When GaAlNAs in P3m1 (-2% biaxial strain in the (0001) plane) is calculated with revPBE+D3, the N(E) within ~0.2 eV of E_F is 0.132 states/eV per atom.
When Ag1 Ir2 Ta1 in Fm-3m, #225 is calculated with DFT (PBE) (remark: doubtful), the N(E) within ~0.2 eV of E_F is 0.228 states/eV per atom.
We ran r²SCAN+rVV10 on Cd2 O1 S1 in P4/mmm, #123 and found that its cell volume per atom is 16.7 A^3/atom.
When Br2 F1 Na1 in P4/mmm, #123 is calculated with DFT (PBE), the cell volume per atom is 25.0 A^3/atom.
We ran DFT (r2SCAN) on C1 Nb1 S1 Y1 in R3m, #160 (pressure: 3 GPa) and found that its volumetric strain is -1.891 %.
When Ba1 O6 Sr1 Zr2 in Pmm2, #25 is calculated with vdW-DF-cx (remark: doubtful), the direction-averaged hole mass m_h (harmonic mean) is 1.216 m₀.
When Li6 O5 Pb1 in I4mm, #107 is calculated with MACE-MPA-0 (machine-learned potential), the lowest zone-centre optic mode frequency (negative when imaginary) is -168.3 cm-1.
We ran optB88-vdW on Re2S3Se in P3m1 and found that its N(E) within ~0.2 eV of E_F is 0.961 states/eV per atom, its Voigt–Reuss–Hill shear modulus is 14.83 GPa, its Young's modulus (Voigt–Reuss–Hill average) is 39.83 GPa, its C11 is 66.93 GPa, its C12 is 44.57 GPa and its C13 is 24.44 GPa.